{"compound": "interstitial hydrogen in low-density amorphous InGaZnO₄ (5.24 g/cm³)", "system": "168-atom model no. 6", "method": "DD-PBE0", "remark": "a learned potential made the glass; not checked against measurements; corrected for the glass's own relaxation", "depth of the (+1/-1) level below the conduction band edge with each charge state at its most stable site and only the hydride counted at -1 [eV]": -0.02, "(+1/-1) charge transition level below the conduction band minimum, between the most stable site of each charge state [eV]": 0.20}
{"compound": "oxygen vacancy (V_O) in the vicinity of the Al₂O₃/Si(001) interface", "system": "6.7 Å into the amorphous Al2O3 from interface 1, the upper (001) face of Si against Al2O3, at a site bonded to 3 Al, Fermi level at the VBM of Si, against O2 molecules", "method": "HISS", "remark": "one site in one model; includes a wider rearrangement of the stack; not converged with the cell's size; not checked against measurements", "formation energy for a defect charge of +1 [eV]": 5.22}
{"compound": "adsorbed atomic H on an unpassivated amorphous HfO₂ surface", "system": "areal density of adsorbates: 0.84 nm⁻²", "method": "ωB97M-V//r2SCAN+rVV10", "remark": "not checked against measurements; one small patch, and a learned potential made the glass", "E_slab+ads − E_slab − E_ads,free [eV]": -1.87, "adsorption energy referenced to half a gas-phase H₂ molecule [eV]": 0.49}
{"compound": "CCHCHCHC/Al₃Sc(111) with mixed Al/Sc termination", "method": "optB88-vdW//rev-vdW-DF2", "remark": "the same calculation in rev-vdW-DF2 missed its lab check", "formation energy ΔE_f with respect to gaseous CH₄ and H₂ [eV]": 5.83}
{"compound": "a-Si₂N₂O", "system": "reaction Si-O + H2O → Si-OH + H-O of one molecule with one Si-O bond, at one 1.64 Å bond picked as typical, with the attacked Si bonded to 1 O and 3 N, and the leaving O to 2 Si at an angle of 128° to the bond, before the molecule comes", "method": "r2SCAN+rVV10", "remark": "a learned potential made the glass", "partial charge of the attacked silicon from Bader analysis [e]": 3.13, "net atomic charge of the leaving O from Bader analysis [e]": -1.64}
{"compound": "clean Cu(110)", "system": "reaction SiMe3(NMe2) → C5H14NSi* + H* (by C-H scission; SiMe3(NMe2) = (dimethylamino)trimethylsilane), 1.08 nm² of surface per supercell", "method": "optB88-vdW//r2SCAN+rVV10", "remark": "not checked against measurements", "energy change from isolated reactants to adsorbed products, surface annealed [eV]": -0.83}
{"compound": "clean Si(001) 2×1 surface terminated by two atomic layers of Ge", "system": "reaction SiH2Cl2(g) → SiHCl2* + H* (dissociative adsorption) at the two atoms of one dimer (bare Ge and bare Ge), slab model with a 2.36 nm² lateral cell", "method": "r2SCAN+rVV10", "R(Si-Ge) in the transition-state geometry, new bond [Å]": 2.60, "R(H-Ge) in the transition-state geometry, new bond [Å]": 1.70, "d(Si–H) at the TS (bond cleaved) [Å]": 1.72, "lower-bound estimate of the transition structure's imaginary frequency [1/cm]": 96}
{"compound": "pair of neutral Mn and Zr atoms in vacuum", "system": "lowest-energy state found, with respect to the isolated atoms", "method": "scalar-relativistic PBE0", "remark": "not checked against measurements", "pair interaction energy at an interatomic distance of 2 Å [eV]": -0.879}
{"compound": "CH₃ + O → CH₂ + OH reaction with all species adsorbed on Ru(101̄1)", "method": "harmonic transition-state theory on optB88-vdW//rev-vdW-DF2", "remark": "the same calculation in rev-vdW-DF2 missed its lab check on barriers", "common logarithm of the rate constant of the forward reaction in s⁻¹ per site, at 200 °C and unit coverages": -0.7, "common logarithm of the rate constant of the forward reaction in s⁻¹ per site, at 300 °C and unit coverages": 1.7, "common logarithm of the rate constant of the forward reaction in s⁻¹ per site, at 400 °C and unit coverages": 3.4, "log10 of the reverse rate coefficient in s⁻¹ per surface site at 300 °C, for unit coverages of the reacting species": 4.5}
{"compound": "gas-phase reaction Hf(CF3)Cl3 → HfCl3 + CF3", "method": "a collision-limit estimate on PBE0-D3(BJ)", "remark": "not checked against measurements", "upper limit of log10 k∞ (k∞ in s⁻¹) at 200 °C": -12.3, "upper limit of log10 k∞ (k∞ in s⁻¹) at 300 °C": -6.9, "upper limit of log10 k∞ (k∞ in s⁻¹) at 400 °C": -3.1}
{"compound": "the gas-phase reaction WCl5 + HOSiH2OSiH2OH → W(OSiH2OSiH2OH)Cl4 + HCl", "system": "second reactant: a molecular model of a pair of neighbouring silanols; surface modeled: silica", "method": "PW6B95-D3(BJ)//ωB97X-D3(BJ)", "remark": "not checked against measurements; a proton relay through the neighboring OH wasn't searched, and can be far lower; strong spin-orbit coupling is left out", "enthalpy of activation at 298 K (doublet pathway, from separated reactants) [kJ mol⁻¹]": -20.4}
{"compound": "adsorbate-free Ge(001)-(2x1)", "system": "band of the scissor of SiH2 bonded to Ge and Si (mixed with the antisymmetric deformation of SiH3 bonded to Si; one mode per cell) at the reacting site after the step Si2H6(g) → Si2H5* + H* (at neighbouring atoms of two dimers in one row (bare Ge and bare Ge)), computational cell 2.6 nm² in area", "method": "r2SCAN+rVV10", "remark": "the product may have lower forms", "participation of the named motion in the band [%]": 72}